Computed values

r2SCAN+rVV10 predicts that TlCl2 (I41/a) has a volume of 30.6 Å³ per atom. r2SCAN predicts that W2TiN4 (Pnnm, orthorhombic) has an energy of formation of -1.03 eV per atom. r2SCAN+rVV10 predicts that Ga3ZnLiAs4 (P-43m, cubic) has a net moment of 0.00 μB per atom. r2SCAN gives CaMo3S4 (P-1) a volume of 20.3 Å³ per atom. LAK predicts that ordered Na1.5Li0.5O (P-1, triclinic) has a calculated least direct gap of 2.72 eV. r2SCAN gives the (331) surface of Co2VSi (Fm-3m) a surface energy of 2.63 J/m². r2SCAN gives NaAuS2O8 (P21/c, monoclinic) a net moment of 0.00 μB per atom. r2SCAN+D4 gives Ge8AsTe (Cmc21, orthorhombic) a density of 5.18 g/cm³ and an energy above competing phases of 21 meV/atom. r2SCAN gives Li2GeSe3 (Cmc21, orthorhombic) a bulk modulus of 28 GPa. r2SCAN+rVV10 predicts that the (001) surface of Sc5Bi4Te (I4/m) has a surface energy of 0.62 J/m². r2SCAN+rVV10 predicts that the ordered Hf0.25Ti0.75O2(010) surface (P2/c, monoclinic) has an ionization potential of 7.93 eV. r2SCAN gives Al3IrTa2 (Pm, monoclinic) a net moment of 0.00 μB per atom. r2SCAN predicts that Pd12P11S13 (P1, triclinic) has a density of 5.00 g/cm³, an energy above competing phases of 31 meV/atom, a cohesive energy of 3.94 eV/atom and a states at Fermi level of 0.19 per eV per atom. r2SCAN predicts that MnPd15AsS15 (P1) has a volume of 17.6 Å³ per atom. r2SCAN+rVV10 predicts that K5RbSi12O27 (P321, trigonal) has a volume of 17.0 Å³ per atom. r2SCAN predicts that NiAg4O (R3m) has a shear modulus of 31 GPa and a Young's modulus of 84 GPa. r2SCAN+rVV10 gives NiKGe (P4/nmm, tetragonal) a shear modulus of 14 GPa and a Young's modulus of 36 GPa. r2SCAN predicts that UZr3C4 (I4132) has a density of 8.51 g/cm³, an energy above competing phases of -6 meV/atom, a cohesive energy of 7.46 eV/atom and a states at Fermi level of 0.28 per eV per atom. r2SCAN gives LiMgSn2Ta3WO16 (Cmm2) a shear modulus of 86 GPa and a Young's modulus of 218 GPa. a search for hops corrected in HSE06 (with a learned potential, which alone relaxed some or all structures) predicts that lutetium aluminum garnet (Lu3Al5O12) (ion: Li, by: interstitial, directions: 1) has a migration barrier for interstitial Li along the easiest path, by HSE06 of 0.25 eV. r2SCAN+rVV10 predicts that Pd2Sc (P6222, hexagonal) has a bulk modulus of 148 GPa. r2SCAN+rVV10 gives V_Cd^{0} in Zn5Cd2Cu2GeS10 (C2, monoclinic) a change of the net moment by a vacancy of 0.00 μB. r2SCAN predicts that Sn3Cu2Ni (P63/mmc, hexagonal) has a density of 8.35 g/cm³, an energy above competing phases of 11 meV/atom, a cohesive energy of 3.75 eV/atom and a states at Fermi level of 0.33 per eV per atom. r2SCAN predicts that Hf15CuC6N10 (Im-3m, cubic) (NM calculation) has a density of 12.88 g/cm³, a cohesive energy of 7.51 eV/atom and a states at Fermi level of 0.251 per eV per atom. r2SCAN predicts that a neutral Sr vacancy in SrIr2BeB (I4mm) has a change of the net moment by a vacancy of 0.00 μB. r2SCAN predicts that the SnPtCa(20-21) surface (P-62m, hexagonal) has a surface energy of 0.92 J/m². r2SCAN+rVV10 gives the (110) surface of Ba2AuO3 (Immm) an ionization potential of 3.40 eV. r2SCANh gives Zn15SrS16 (Pm, monoclinic) a calculated band gap of 3.34 eV. r2SCAN predicts that La11Cr4ThN20 (C2) has a density of 7.02 g/cm³, an energy above competing phases of 0 meV/atom, a cohesive energy of 5.84 eV/atom and a states at Fermi level of 0.19 per eV per atom. r2SCAN+rVV10 predicts that Ge3SeS2 (Pnma, orthorhombic) has a bulk modulus of 30 GPa. r2SCAN predicts that IrRe (P-6m2, hexagonal) has a shear modulus of 222 GPa and a Young's modulus of 562 GPa. r2SCAN predicts that ReMoB (Fmmm, orthorhombic) has a net moment of 0.00 μB per atom.